Simulation summary

| formula | symmetry | system | method | computed smallest direct gap [eV] |
|---|---|---|---|---|
| HfZrSnS6 | R3 | nanosheet, 2 layers | r2SCAN+D3(BJ)+SOC | 1.389 |
| FrAgS | Cmcm | (010) slab, 13.7 Å film | DFT-LDA | 1.276 |
| ordered PbS0.2Te0.8 | R-3m | (11-20) slab, 9.0 Å film | vdW-DF3-opt1 | 1.073 |
| Cu2HfSSe2 | C2/m | (001) slab, 6.6 Å film | HSE | 1.413 |
| BiSbS3 | C2/m | nanosheet, 2 layers | r2SCAN+D3(BJ) | 1.291 |
| Li3LaAs2 | - | film with its surfaces parallel to the (10-10) planes, about 11 Å thick, with Ag for the outermost Li | HSEsol | 0.723 |
| Pb3Se2Te | P-3m1 | (11-20) slab, 8.8 Å film | optB88-vdW | 1.142 |
| KHSe3 | P-1 | (100) slab, 6.3 Å film | PBEsol+D3(BJ) | 0.962 |
| ordered In0.5Al0.5S | C2 | (100) slab, 10.0 Å film | r²SCAN | 1.715 |
| Ga2Al3PAs4 | Imm2 | (010) slab, 8.0 Å film | mBEEF | 1.952 |
| RbNbS3 | Cmc21 | (010) surface, 18.2 Å film | HSE | 0.416 |
| Ga2AlAs3 | C2 | (100) slab, 18.0 Å film | GGA-PBEsol | 0.847 |
| CaAg2S2 | P-3m1 | (11-20) slab, 8.3 Å film | TM | 1.034 |
| HfZr2TiS8 | P2 | - | HSE06+D3 | 1.637 |
| In2GaP2Sb | Cm | (010) slab, 8.4 Å film | GW (G0W0 from PBEsol) | 1.908 |
| CdHgSSe | Pmn21 | (100) slab, 6.3 Å film | HSE | 2.322 |